Crystal, Symmetry, System, Theory, Remark, Result
aqueous-phase reaction H2O2 + SiF(NH2)2(N(SiH3)2) → SiF(NH2)2(OOH) + SiH3(NHSiH3), -, "un-ionized molecules at 1 M in pure water, without explicit solvation", ωB97M-V/SMD//B3LYP-D4, checked against only a few measurements, ΔrG(25 °C) -18.4 kJ/mol; electronic energy difference ΔEel (products minus reactants) -10.2 kJ/mol
the aqueous equilibrium [Fe(C3H4N2)(H2O)5]²⁺ + C3H4N2 ⇌ [Fe(C3H4N2)2(H2O)4]²⁺ + H2O, -, "ligand, in any protonation state: pyrazole", PBE0-D3(BJ)/SMD//B3LYP-D4 with no outer waters, the same calculation in ωB97M-V/SMD missed its lab check; the method's mean absolute error on like measurements is 10.0 log units, common logarithm of the equilibrium binding constant at 25 °C 0.2
InGaZnO4 (IGZO), "P2/m, no. 10", "N_O–Zn_Ga center, ordered-cation cell, O site, neighbours 1 Ga + 3 In, d_avg = 2.15 Å, M = 1 μB (q = +3), M = 2 μB (q = +2), metastable at q = +2", r2SCAN, "it has rearranged away from the named sites; an unsure charge correction; from an extrapolated curve; such barriers missed their lab check, and real ones can be far lower", "classical barrier to electron trapping by the defect in charge state +3, from configuration-coordinate curves 0.18 eV; activation barrier for capture of an electron at charge +3, Marcus model 0.19 eV; Marcus barrier for hole capture in charge state +2 0.26 eV"
the reaction chd* → cyclo[CH2CHCHCHCHCH]* + H* on Rh(111) precovered with 1.9 (MeCp) per nm², -, "1.57 nm² cell, chd: 1,3-cyclohexadiene", harmonic transition-state theory on RPBE//rev-vdW-DF2, "the saddle is mainly another motion than the bond's breaking; may be too fast, as any rise to the separated fragments isn't counted", log10 k_fwd (s⁻¹) at 200 °C 9.1; log10 k_fwd (s⁻¹) at 300 °C 9.8; log10 k_fwd (s⁻¹) at 400 °C 10.3
amorphous Ga-Zn oxide (Ga:Zn = 2:1), -, "O atom (bonded to 2 Ga and 1 Zn at 1.82 to 1.97 Å), defect-free, quenched sample 4", LAK on r2SCAN geometries, such values missed their lab check; a learned potential made the glass, ¹⁷O quadrupole coupling C_Q (eQV_zz/h) 5.62 MHz
B_Si–H complex near the Si(001)/HfO2 interface, -, "0.0 Å into amorphous HfO2 from interface 1, the upper Si(001) face against HfO2", r2SCAN, one site in one model; a metastable level in HSE06; the passivant doesn't stay bonded at the defect; the same calculation in HSE06 missed its lab check, energy of the -1/-2 charge transition level above the valence-band maximum of silicon 0.13 eV
"H2O at Ni-terminated Ni2Si(100) (δ phase, b < a < c axis convention) precovered by 15.3 Si per nm²", -, cell cross-section 1.05 nm^2, rev-vdW-DF2, -, minimum adsorbate–surface O–Si distance 2.11 Å; d_max(O-H) within the adsorbate 0.99 Å
bixbyite indium(III) oxide, "Ia-3, no. 206", "As_O, spin-polarized, total moment 1 μB at charge state +2 and 0 μB at charge state +1", HISS, it has rearranged away from the named sites; one charge is never the lowest (negative U); such values missed their lab check, "E(q = +2, Req of q = +1) − E(q = +2, Req of q = +2) 0.87 eV; Huang–Rhys factor in charge state +2, starting from the geometry of charge state +1 28; effective phonon energy ħΩ in charge state +2, along the +2/+1 configuration coordinate 26 meV; E(q = +1, Req of q = +2) − E(q = +1, Req of q = +1) 0.91 eV; Huang–Rhys factor in charge state +1, starting from the geometry of charge state +2 28; effective phonon energy ħΩ in charge state +1, along the +2/+1 configuration coordinate 28 meV"
Ta2C, P-3m1, "Cl trapped at a vacancy of Ta, Cl next to 3 Ta and 3 C, including the vacancy's formation, Cl taken from Cl2 gas, removed Ta referred to the pure element", r2SCAN+rVV10 on rescaled r2SCAN geometries, not checked against measurements, E_sol (no ZPE) 4.01 eV; energy of dissolution (r2SCAN ZPVE included) 4.05 eV
hafnium osmium germanide HfOsGe, "P-62m, no. 189", -, PBEsol, the lattice has imaginary phonons at 295 K in one or more functionals, cell length a 6.659 Å; unit cell dimension c 3.7672 Å
interface model of orthorhombic HfO2(100) on a-SiO2, -, "interstitial H (charge +1; 1.4 Å into the amorphous SiO2 from the interface; nearest its centre are H at 0.0 Å, O at 1.0 Å and O at 2.1 Å) in a stack", PBEsol on HSE06 geometries, atoms' shifts narrowly missed their lab check; one small model of the interface, defect-induced initial-state O 1s binding-energy shift for one atom 3.2 Å from the defect center (higher-valued of 2 site types at that distance) 0.45 eV; defect-induced initial-state Si 2p core-level shift for one atom 3.2 Å from the defect center 0.31 eV; defect-induced initial-state O 1s core-level shift for one atom 3.3 Å from the defect center 0.57 eV
"Zn0.67Mg0.33O, layered hexagonal, buckling suppressed by constraint, La dopant on 8.33% and compensating V_cation on 4.17% of cation sites", -, "no applied stress, one SQS realization with cell contents Zn26Mg16La4O48", r2SCAN, not checked against measurements, E − Ewz 80.2 meV per formula unit
"fluorinated m-HfO2(-111), F areal density 18.3 × 10¹⁴ cm⁻²", -, "ligand transfer F* + PCl3 → Cl* + PFCl2, which hands Cl to a top Hf atom (originally bonded to 5 F and 3 O), 1.31 nm^2 surface supercell", transition-state theory on r2SCAN+rVV10, "this method missed its lab check on barriers; a lower path may exist; the starting site has a lower form; the surface is metastable, as it has a lower form", "log10(rate/s⁻¹) per free site, from the gas at 1 Torr and 150 °C -11.6; log10(rate/s⁻¹) per free site, from the gas at 1 Torr and 250 °C -9.3; log10(rate/s⁻¹) per free site, from the gas at 1 Torr and 350 °C -7.7; log10 of the kinetic constant in s⁻¹ for the adsorbed molecule passing over the barrier at 150 °C -5.8; log10 of the kinetic constant in s⁻¹ for the adsorbed molecule passing over the barrier at 250 °C -2.4; log10 of the kinetic constant in s⁻¹ for the adsorbed molecule passing over the barrier at 350 °C -0.1"
"adsorbed CH3 layer on ZrAl3(110) (D0₂₃ structure, Al-terminated)", -, cell cross-section 1.47 nm^2, rev-vdW-DF2, not checked against measurements, integral adsorption energy per adsorbate at 0.7 nm⁻² (negative if bound) -2.19 eV; integral adsorption energy per adsorbate at 2.7 nm⁻² (negative if bound) -2.17 eV; integral adsorption energy per adsorbate at 4.1 nm⁻² (negative if bound) -2.12 eV; integral adsorption energy per adsorbate at 8.2 nm⁻² (negative if bound) -1.98 eV; integral adsorption energy per adsorbate at 9.5 nm⁻² (negative if bound) -1.90 eV
zinc-blende gallium arsenide, -, "Se–vacancy pair moving on the As sublattice, path: the lowest for long-range travel, charge -2", r2SCAN, a rival form or path lies close; this method missed its lab check, "lowest eigenvalue of the saddle-point elastic dipole tensor relative to the orientation-averaged ground state (positive for lattice expansion) -21.1 eV; middle principal value of the elastic dipole difference between the transition state and the orientational average of the ground state, positive for expansion 1.4 eV; largest principal value of the saddle-point elastic dipole tensor relative to the orientationally averaged ground-state dipole tensor (positive for lattice expansion) 6.6 eV"
4H-silicon carbide, -, "Si_C–F_i center, 4H structure, charge state +3, at the carbon site coordinated by 4 silicon atoms at 1.89 Å", r2SCAN, such values missed their lab check; the frozen core may make Si's shifts 10 to 20% too large, "defect-induced change in the 2p binding energy of one silicon atom 4.4 Å from the center of the defect (initial-state model, relative to the perfect crystal) 2.15 eV"